DFT results

With DD-PBE0 on HSE06 geometries, we obtain for Ir on Si's site in β-Si3N4 in P63/m (charge 0, spin 1/2, about Cs symmetry) a total spin-up minus spin-down population of the Ir atoms of 0.57 electrons, a total spin-up minus spin-down population of the N atoms of 0.38 electrons and a total spin-up minus spin-down population of the Si atoms of 0.05 electrons.